Calculated properties

HSE06 ΔSCF run on SiO2 on Si(110), Si atom (bonded to 2 O at 1.64 to 1.68 Å and 2 Si at 2.35 to 2.37 Å; 2.4 Å from the defect's centre; 0.9 Å into the Si from the interface) at a Si vacancy (charge 0; 1.0 Å into the Si from the interface) in a stack (remark: atoms' shifts narrowly missed their lab check; one small model of the interface; atoms move off their sites; the frozen core made Si's shifts 12% too large in test molecules) finished: Si 2p CLS vs. the average BE inside defect-free Si = 1.68 eV